Simulation summary

optB88-vdW//r2SCAN+rVV10 run on bare Ru(0001), reaction MoO2Cl2 → MoO2Cl* + Cl* at a full inhibitor layer of pyridine (bound by pyridine → pyridine*; 2.5 per nm²), 1.57 nm² cell (remark: not checked against measurements; a lower path may exist; the inhibitors move aside, over an unknown barrier; the top may be a constrained point on the way into the layer) finished: ΔE‡ relative to the separated reactants = -0.61 eV
HSE06 run on tetragonal P42/nmc ZrO2 with Ce substituting 6.25% of the cations, fully relaxed Zr30Ce2O64 supercell, one special quasi-random structure (remark: not checked against measurements) finished: theoretical bandgap energy (counting any defect levels) = 4.39 eV